DFT results

Within r2SCAN+U, monoclinic CsTi$_3$Si$_2$O$_{25}$P$_6$ in C2/c is found to have a m$_e$* along b of 11 m_0 and an electron effective mass m$_e$* along the a direction of 12 m_0.

monoclinic C$_{16}$H$_8$O$_8$Th in C2/c was studied in r2SCAN+rVV10, where its 6d-projected electron count per Th site in the occupied bands equals 1.4, its band center ε_6d − E$_{VBM}$ of occupied Th states equals -4.71 eV, its 5f-projected electron count per Th site in the occupied bands equals 0.6, its band center ε_5f − E$_{VBM}$ of occupied Th states equals -2.79 eV, its 1s-projected electron count per H site in the occupied bands equals 0.7 and its band center ε_1s − E$_{VBM}$ of occupied H states equals -5.02 eV.

Within r²SCAN, triclinic NaAsTeO$_5$ in P-1 is found to have a 4s-projected electron count per As site in the occupied bands of 0.5, a band center ε_4s − E$_{VBM}$ of occupied As states of -8.59 eV, a 4p-projected electron count per As site in the occupied bands of 1.2, a band center ε_4p − E$_{VBM}$ of occupied As states of -4.85 eV, a 5s-projected electron count per Te site in the occupied bands of 1.5 and a band center ε_5s − E$_{VBM}$ of occupied Te states of -8.36 eV.

La6Ge2BiSe3 in C2/m was studied in r2SCAN+rVV10, where its partial DOS of Se 4p states at E$_F$ per eV and Se atom equals 0.037.